Simulation summary

According to DD-PBE0 on HSE06 geometries, chromium on the zirconium site in monoclinic ZrO2 (charge -1, spin 3/2, about C1 symmetry, nucleus: Cr with 6 O at 1.93 to 2.23 Å, part of the defect and with the most spin) (remark: not checked against measurements) has a ⁵³Cr quadrupolar coupling constant CQ of 6.37 MHz.

According to r2SCAN on HSE06 geometries, Cr on Ti's site in rutile TiO2 (P42/mnm) (charge 0, spin 1, about C2 symmetry, nucleus: Cr with 6 O at 1.76 to 2.08 Å, part of the defect and with the most spin) (remark: not checked against measurements) has a ⁵³Cr quadrupolar coupling constant CQ of 27.5 MHz.